DFT results

r²SCAN run on manganese substituting for aluminum at the (211) twin boundary in θ-CuAl2, one solute atom per 0.74 nm² (remark: not checked against measurements) finished: impurity segregation energy at the most favourable site with respect to a substitutional lattice site in bulk CuAl2 (negative = exothermic) = -0.42 eV
PBEsol run on Al substituting for Cu at the coincidence interface of Al-terminated θ-CuAl2(001) with O-terminated α-quartz SiO2(0001), one antisite atom per 1.08 nm², matched at 3:5 surface cells, rotated by 15°, SiO2 strained by 3.5% and -0.4% (remark: not checked against measurements; an idealized interface, with no sites tried inside the SiO2; the partner has distorted) finished: impurity segregation energy at the most favourable site with respect to a substitutional lattice site in bulk CuAl2 (negative = exothermic) = -0.24 eV